DFT results

## Cd2Zn2Se2TeS (P3)
DFT (PBEsol) results
energy relative to the P3m1 order: -19.63 meV/atom
hole mass (harmonic mean over directions): 0.234 m_e

## ordered WS0.5Se1.5 (P-6m2), P-6m2 order with 20% unlike pairs
DFT-LDA results
remark: doubtful: it includes the strain energy of another functional's geometry
energy relative to the P3m1 order: 0.913 meV/atom

## In4Se3S (P-3m1), P-3m1 order with 0% unlike pairs
r2SCAN meta-GGA results
remark: doubtful: it includes the strain energy of another functional's geometry
energy relative to the P3m1 order: -0.232 meV/atom

## ordered MoS0.5Se1.5 (P-3m1), P-3m1 order with 5% unlike pairs
DFT-LDA results
remark: doubtful: it includes the strain energy of another functional's geometry
energy relative to the P3m1 order: 1.844 meV/atom

## Zr2SSe3 (P-3m1), P-3m1 order with 12% unlike pairs
MACE-MPA-0 (machine-learned potential) results
remark: doubtful: it includes the strain energy of another functional's geometry
energy relative to the P3m1 order: 9.775 meV/atom

## MoO9TeW (P-3m1), P-3m1 order with 0% unlike pairs
DFT (PBEsol) results
energy relative to the P3m1 order: -0.658 meV/atom

## ordered In0.5Ga0.5P (Cm)
r2SCAN meta-GGA results
remark: doubtful: it includes the strain energy of another functional's geometry
energy relative to the P3m1 order: -8.537 meV/atom

## ordered AlSe0.25S0.75 (P-3m1), P-3m1 order with 0% unlike pairs
r2SCAN meta-GGA results
remark: doubtful: it includes the strain energy of another functional's geometry
energy relative to the P3m1 order: -0.081 meV/atom

## ordered GaTe0.75Se0.25 (P-3m1), P-3m1 order with 17% unlike pairs
r2SCAN+rVV10 results
remark: doubtful: it includes the strain energy of another functional's geometry
energy relative to the P3m1 order: 0.105 meV/atom

## ordered Hf0.375Zr0.625N (P-6m2), P-6m2 order with 12% unlike pairs
DFT (PBEsol) results
remark: doubtful: it includes the strain energy of another functional's geometry
energy relative to the P3m1 order: 0.602 meV/atom

## ordered HfS0.5Se1.5 (P-3m1), P-3m1 order with 12% unlike pairs
DFT-LDA results
remark: doubtful: it includes the strain energy of another functional's geometry
energy relative to the P3m1 order: 2.586 meV/atom

## Zn2SeTe (Cm)
DFT (PBE) results
energy relative to the P3m1 order: -4.340 meV/atom